r2SCAN+rVV10 gives the surface formed by adsorbing 3.1 HF per nm² on fluorinated rutile SnO₂(110) with terminal and bridging F coverages of 4.7 and 4.7 nm⁻², respectively (1.29 nm² cell) (remark: a rebuilt layer, which a real surface needn't reach; from a provisional projection; sensitive to the slab's thickness) a back-bond strength as mean ICOHP before modification, O–Sn bonds that stay intact at surface O bonding to 1 added H of -4.51 eV and a mean ICOHP per intact O–Sn back bond in the modified surface, surface O carrying 1 added H of -4.32 eV.